First-principles data

When BaGeSe₃ in Cmce, no. 64 (at 300 K) is calculated with r2SCAN+rVV10, the phonon thermal conductivity is 0.65 W m⁻¹ K⁻¹, the lattice contribution to thermal conductivity in the isotopically pure limit is 0.66 W m⁻¹ K⁻¹, the phonon thermal conductivity for a grain size of 100 nm is 0.54 W m⁻¹ K⁻¹, the lattice thermal diffusivity is 0.48 mm²/s, the isochoric heat capacity per unit volume is 1.37 MJ/(m³ K) and the specific-heat-weighted anharmonic phonon linewidth in percent of frequency is 4.3.

We ran r2SCAN on CoGa2S4 in I-4 (at 600 K) and found that its lattice thermal conductivity κ_L in the a direction is 6.9 W m⁻¹ K⁻¹, its κ_lat (b axis) is 6.9 W m⁻¹ K⁻¹ and its lattice thermal conductivity along the c axis is 9.0 W m⁻¹ K⁻¹.